DFT results

O vacancy with added H near the amorphous ZrO$_{2}$/amorphous SiO$_{2}$ interface, in the amorphous ZrO$_{2}$, 0.3 Å away from interface 1
functional: r2SCAN meta-GGA
remark: one site in one model; a lower structure may be missing; the passivant doesn't stay bonded at the defect; includes a wider rearrangement of the stack; not checked against measurements
H dissociation energy to interstitial H 4.0 Å into a-SiO$_{2}$, E$_{F}$ at the VBM of a-ZrO$_{2}$: 0.89 eV